First-principles data

formula & space group & method & remark & mean electron effective mass [electron masses] \\
\hline
BrCl$_2$Rb & R-3m & r2SCAN meta-GGA & - & 1.16 \\
NbO$_6$ScSr$_2$ & C2/m & r2SCAN meta-GGA & doubtful & 0.75 \\
ZrSi3C4 & R3m & rev-vdW-DF2 & - & 0.57 \\
Na2MgZrS4 & P2/m & r²SCAN+D3(BJ) & - & 0.59 \\
AlGa$_4$Sb$_5$ & I-4 & HISS & - & 0.15 \\
ZrAuAl & F-43m & WC & - & 0.31 \\
As$_3$Be$_4$Na & R-3m & r²SCAN+rVV10 & - & 0.32 \\
AlB$_2$InN$_4$ & I-42m & DFT (PBEsol) & - & 0.34 \\
Mg3Te2Se & Immm & r²SCAN+D3(BJ) & doubtful & 0.25 \\
Cl$_2$HNa$_3$ & P-3m1 & DFT (PBEsol) & - & 0.40 \\
Sc2Ga2AlN5 & R3m & DFT (PBEsol) & - & 0.48 \\
GaInN$_3$Sc & P3m1 & DFT (PBEsol) & - & 0.36 \\
AgCl$_2$Cu & P-4m2 & r2SCAN meta-GGA & - & 0.26 \\
CuLaO$_2$ & R-3m & r²SCAN+D3(BJ) & - & 0.40 \\
Cl$_6$MgRbSc & P312 & DFT (PBEsol) & doubtful & 4.25 \\
As$_2$Na$_3$Rb$_3$ & R-3m & N12-SX & - & 0.11 \\
AlAuTe$_2$ & I-42d & r2SCAN meta-GGA & - & 0.07 \\
Ca$_3$PbS$_8$Sr$_3$ & R-3m & r2SCAN meta-GGA & - & 0.30 \\
CaF$_6$He$_2$Hf & Fm-3m & r2SCAN meta-GGA & doubtful & 2.38 \\
Al$_2$AsSb & R3m & SG4 & - & 0.10 \\
NaBeAs & P-6m2 & PBEsol+D3(BJ) & doubtful & 0.38 \\
S$_6$TiZr$_2$ & C2/m & vdW-DF2 & doubtful & 0.99 \\
Ga$_2$O$_7$Si$_2$ & C2/m & r2SCAN meta-GGA & - & 0.40 \\
LiSrSb & P63/mmc & mBJ & - & 0.41 \\